* α-cristobalite SiO₂(101) with a single-silanol surface concentration of 4.9 × 10¹⁴ cm⁻², reaction Mg-O-H* + SiH3(NiPr2) → Mg-O-SiH3* + HNiPr2 (next cycle's ligand exchange; following O-H* + MgCp2 → O-Mg(C5H5)* + CpH and then O-Mg(C5H5)* + H2O → O-Mg(OH)* + CpH; the grafted Mg is bonded to two O and one OH of the surface), simulation box cross-sectional area: 1.63 nm2: rev-vdW-DF2//r²SCAN+rVV10 (remark: not checked against measurements; includes a rearrangement of the surface; the reference surface relaxed to a lower form; the starting fragment isn't quite the equation's; the surface rearranged as it relaxed) adsorption energy before reaction (negative if bound) -1.06 eV